Simulation summary

compound & symmetry & method & result \\
\hline
hexagonal NiV$_4$GeC$_2$ & P$\bar{6}$m2, #187 & DFT (r2SCAN) & states at the Fermi level per eV per atom of its element (V 3d) 0.78; states at the Fermi level per eV per atom of its element (Ni 3d) 0.45; states at the Fermi level per eV per atom of its element (Ge 4s) 0.009; states at the Fermi level per eV per atom of its element (Ge 4p) 0.18; states at the Fermi level per eV per atom of its element (C 2p) 0.037 \\
ScCrTe4 & Imma & r2SCAN+rVV10 & states at the Fermi level per eV per atom of its element (Sc 3d) 0.15; states at the Fermi level per eV per atom of its element (Cr 3d) 0.24; states at the Fermi level per eV per atom of its element (Te 5s) 0.007; states at the Fermi level per eV per atom of its element (Te 5p) 0.42 \\
tetragonal Al$_4$Ni$_3$Fe & P4/mmm, #123 & DFT (r2SCAN) & states at the Fermi level per eV per atom of its element (Fe 3d) 0.80; states at the Fermi level per eV per atom of its element (Ni 3d) 0.42; states at the Fermi level per eV per atom of its element (Al 3p) 0.20 \\
tetragonal Ag$_3$CuSc$_2$ & P4mm, #99 & DFT (r2SCAN) & states at the Fermi level per eV per atom of its element (Sc 3d) 0.56; states at the Fermi level per eV per atom of its element (Cu 3d) 0.036; states at the Fermi level per eV per atom of its element (Ag 4d) 0.022 \\
tetragonal V$_2$Y$_2$Ge$_2$C & I4/mmm, #139 & DFT (r2SCAN) & states at the Fermi level per eV per atom of its element (Y 4d) 0.98; states at the Fermi level per eV per atom of its element (V 3d) 0.65; states at the Fermi level per eV per atom of its element (Ge 4s) 0.008; states at the Fermi level per eV per atom of its element (Ge 4p) 0.14; states at the Fermi level per eV per atom of its element (C 2p) 0.086 \\
orthorhombic Ga$_3$Mn$_5$Ge$_2$ & Cmcm, #63 & DFT (r2SCAN) & states at the Fermi level per eV per atom of its element (Mn 3d) 0.85; states at the Fermi level per eV per atom of its element (Ga 4s) 0.046; states at the Fermi level per eV per atom of its element (Ga 4p) 0.29; states at the Fermi level per eV per atom of its element (Ge 4s) 0.044; states at the Fermi level per eV per atom of its element (Ge 4p) 0.25 \\
tetragonal ordered YGa$_{4.5}$Al$_{0.5}$ & P4/mmm, #123 & DFT (r2SCAN) & states at the Fermi level per eV per atom of its element (Y 4d) 0.42; states at the Fermi level per eV per atom of its element (Ga 4s) 0.10; states at the Fermi level per eV per atom of its element (Ga 4p) 0.27; states at the Fermi level per eV per atom of its element (Al 3p) 0.12 \\
monoclinic Al$_2$Zn$_2$Cu$_5$ & C2/m, #12 & DFT (r2SCAN) & states at the Fermi level per eV per atom of its element (Cu 3d) 0.062; states at the Fermi level per eV per atom of its element (Zn 3d) 0.008; states at the Fermi level per eV per atom of its element (Al 3p) 0.34 \\
tetragonal InZnY$_6$ & I4/mmm, #139 & DFT (r2SCAN) & states at the Fermi level per eV per atom of its element (Y 4d) 0.52; states at the Fermi level per eV per atom of its element (Zn 3d) 0.008; states at the Fermi level per eV per atom of its element (In 5s) 0.031; states at the Fermi level per eV per atom of its element (In 5p) 0.19 \\
rhombohedral Bi$_3$La$_8$Te$_4$Se & R$\bar{3}$m, #166 & r2SCAN+rVV10 & states at the Fermi level per eV per atom of its element (Se 4p) 0.035 \\
YbAgGe & P-62m & DFT (r2SCAN) & states at the Fermi level per eV per atom of its element (Yb 5d) 0.45; states at the Fermi level per eV per atom of its element (Yb 4f) 3.77; states at the Fermi level per eV per atom of its element (Ag 4d) 0.12; states at the Fermi level per eV per atom of its element (Ge 4s) 0.016; states at the Fermi level per eV per atom of its element (Ge 4p) 0.73 \\
orthorhombic AuNiLa$_2$ & Pmc2$_1$, #26 & DFT (r2SCAN) & states at the Fermi level per eV per atom of its element (La 5d) 1.20; states at the Fermi level per eV per atom of its element (La 4f) 0.11; states at the Fermi level per eV per atom of its element (Ni 3d) 0.34; states at the Fermi level per eV per atom of its element (Au 5d) 0.063 \\
trigonal Hf$_8$C$_3$N$_3$S$_2$ & P$\bar{3}$m1, #164 & DFT (r2SCAN) & states at the Fermi level per eV per atom of its element (Hf 5d) 0.41; states at the Fermi level per eV per atom of its element (C 2p) 0.15; states at the Fermi level per eV per atom of its element (N 2p) 0.063; states at the Fermi level per eV per atom of its element (S 3p) 0.050 \\
ScMg2Ga6 & P6/mmm & DFT (r2SCAN) & states at the Fermi level per eV per atom of its element (Sc 3d) 0.78; states at the Fermi level per eV per atom of its element (Ga 4s) 0.073; states at the Fermi level per eV per atom of its element (Ga 4p) 0.26 \\
orthorhombic Au$_6$CuMg$_5$ & Immm, #71 & DFT (r2SCAN) & states at the Fermi level per eV per atom of its element (Cu 3d) 0.092; states at the Fermi level per eV per atom of its element (Au 5d) 0.048 \\
tetragonal Rh$_{12}$MnCr$_3$ & P4/mmm, #123 & DFT (r2SCAN) & states at the Fermi level per eV per atom of its element (Cr 3d) 0.90; states at the Fermi level per eV per atom of its element (Mn 3d) 0.55; states at the Fermi level per eV per atom of its element (Rh 4d) 1.01 \\